Calculated properties

monoclinic HfO2, (H_i + Ti_Hf) complex, spin state with total moment 0 μB for defect charge +1 and 1 μB for defect charge 0, metastable form of the defect at charge +1 by DD-r2SCAN (remark: such barriers missed their lab check, and real ones can be far lower) => classical electron capture barrier at charge +1 from the configuration coordinate diagram 0.82 eV, Marcus-theory energy barrier to electron capture, initial charge +1 0.84 eV
4H-SiC in P63mc, C on Si's site next to Cl on C's site, on the hexagonal site of C and the quasi-cubic site of Si, net spin 0 μB at charge +1 and 1 μB at charge 0 by r2SCAN (remark: depends on the cell's size; from an extrapolated curve; such barriers missed their lab check, and real ones can be far lower) => classical electron capture barrier at charge +1 from the configuration coordinate diagram 0.01 eV, Marcus-theory energy barrier to electron capture, initial charge +1 0.01 eV, Marcus barrier for hole capture in charge state 0 0.92 eV
HfZrO4 in Pc, (H_i + F_O) complex, O site, 1 Hf + 2 Zr neighbours at a mean 2.11 Å, net moment 1 μB at charge +1 and 0 μB at charge 0, metastable form at charge +1 by HISS (remark: one charge is never the lowest (negative U); such barriers missed their lab check, and real ones can be far lower) => classical electron capture barrier at charge +1 from the configuration coordinate diagram 0.63 eV, Marcus-theory energy barrier to electron capture, initial charge +1 0.53 eV
GaN, (V_N + V_Ga) complex, net magnetization 2 μB (q = +2), 1 μB (q = +1) by HSE06 (remark: the carrier moves to other atoms on the way, and a lower barrier may exist; the carrier changes its orbital on the way; such barriers missed their lab check, and real ones can be far lower) => classical hole capture barrier at charge +1 from the configuration coordinate diagram 0.08 eV, Marcus barrier for hole capture in charge state +1 0.03 eV
diamond cubic Si in Fd-3m, Pt on Si's site next to interstitial Li, net spin 1 μB at charge 0 and 2 μB at charge -1 by HSE06 (remark: the spin is unsure; from an extrapolated curve; such barriers missed their lab check, and real ones can be far lower) => classical hole capture barrier at charge -1 from the configuration coordinate diagram 1.03 eV
alpha-Al2O3, (H_i + Si_Al) complex, net magnetization 0 μB (q = 0), 1 μB (q = -1) by HSE06 (remark: such barriers missed their lab check, and real ones can be far lower) => classical electron capture barrier at charge 0 from the configuration coordinate diagram 0.00 eV, Marcus-theory energy barrier to electron capture, initial charge 0 0.00 eV